single Y adatom on the Al(100) surface by r²SCAN+rVV10 -> minimum adatom–Al distance at the TS of the lowest-barrier hop 2.75 Å, adatom z coordinate at the saddle point of the easiest hop, with the clean surface's topmost atom at z = 0 1.92 Å, adatom local spin magnetic moment, magnitude, by Hirshfeld analysis at the saddle of the minimum-barrier hop 0.00 μB